- Zn3IrBa (space group I4mm): r²SCAN+SOC density of states within about 0.2 eV of the Fermi level 0.458 states/eV per atom
- RuTi2Ta (space group P4/mmm), keeping the ZrTi2Ru lattice: WC density of states within about 0.2 eV of the Fermi level 0.950 states/eV per atom, mean Fermi velocity 3.397 10⁵ m/s
- MgSc2CSn (space group P4/mmm): DFT (r2SCAN) density of states within about 0.2 eV of the Fermi level 0.106 states/eV per atom, Drude plasma energy (mean over directions) 2.002 eV, Drude plasma energy (in the basal plane) 1.849 eV, Drude plasma energy (along c) 2.276 eV, resistivity times mean free path, ρλ (mean over directions) 67.55 10⁻¹⁶ Ω m², resistivity times mean free path, ρλ (in the basal plane) 77.61 10⁻¹⁶ Ω m²
- W2TaZrSi2 (space group Fmm2): WC density of states within about 0.2 eV of the Fermi level 0.763 states/eV per atom
- V5Ni (space group P2/m), +1.5% biaxial strain in the (001) plane: optB86b-vdW density of states within about 0.2 eV of the Fermi level 1.268 states/eV per atom
- TiHfSi (space group I4/mmm): GAM density of states within about 0.2 eV of the Fermi level 0.781 states/eV per atom, Drude plasma energy (mean over directions) 4.053 eV, Drude plasma energy (in the basal plane) 4.103 eV, Drude plasma energy (along c) 3.952 eV, resistivity times mean free path, ρλ (mean over directions) 11.38 10⁻¹⁶ Ω m², resistivity times mean free path, ρλ (in the basal plane) 10.92 10⁻¹⁶ Ω m²
- Z-phase CrTaN (space group P4/nmm): DFT (r2SCAN) density of states within about 0.2 eV of the Fermi level 0.346 states/eV per atom
- Al3Ru (space group P-3m1): revTPSS density of states within about 0.2 eV of the Fermi level 0.553 states/eV per atom